Calculated properties

crystal & space group & system & theory & remark & result \\
\hline
KNaRbSb & P6_3mc & - & rSCAN & - & mh* (harmonic average over directions) 0.757 m₀ \\
CN2Ni & R-3m & - & HSE06 & - & mh* (harmonic average over directions) 0.653 m₀; highest spin magnetic moment among all atomic sites 1.658 μ_B \\
CsRb3Se2 & P-4m2 & - & SevenNet-l3i5+D3(BJ) (machine-learned potential) & without LO-TO splitting & top zone-centre optical mode 106 cm-1 \\
GaIn5Sb6 & P3m1 & - & r2SCAN & - & lowest zone-center optical phonon frequency (negative if imaginary) 23.41 cm-1; orientation-averaged phonon thermal conductivity at 300 K 10.19 W/(m K); lattice thermal conductivity perpendicular to the c axis at 300 K 10.91 W/(m K); average lattice thermal conductivity of the isotopically pure crystal at 300 K 10.25 W/(m K) \\
Ge2Te3 & P-31m & - & rVV10 & - & electronic DOS in a window of about ±0.4 eV centered on the Fermi energy 0.515 states/eV per atom \\
Al5In2P3Sb4 & R3m & - & SevenNet-0 (machine-learned potential) & - & elastic modulus C44 15.65 GPa; Hill-averaged Poisson ratio 0.335; estimated Vickers hardness (empirical correlation) 2.938 GPa; polycrystalline longitudinal elastic wave velocity vl 4.390 km/s; vt (polycrystal) 2.188 km/s; Debye temperature from elastic constants 241.9 K \\
AlNbO4 & P2_12_12 & - & r2SCAN & - & length of lattice vector a 4.495 Å; cell parameter along the b axis 4.947 Å; c lattice constant 5.488 Å; density ρ 5.004 g cm⁻³; average nearest-neighbor distance ⟨dNN⟩ 1.918 Å \\
stannite Ag2CdSe4Sn & - & ε_biax = +1.5% in the (110) plane & PBEsol & - & energy difference ΔE with respect to the unstrained lattice 2.738 meV per atom; average in-plane stress (tensile positive) 1.092 GPa \\
GeMg2Sc & P4/mmm & - & PET-OMat-S (machine-learned potential) & - & bulk modulus K 59 GPa \\
Ag2Cu & P6_3/mmc & - & r2SCAN & - & bulk resistivity at room temperature 3.6 μΩ cm \\
CrNi8Re & P4/m & - & BEEF-vdW & - & cell volume per atom 11.3 Å³ per atom \\
ordered Sn0.1Ge0.3Si0.6 & I-4m2 & - & PBEsol & - & ΔEf 0.06 eV per atom \\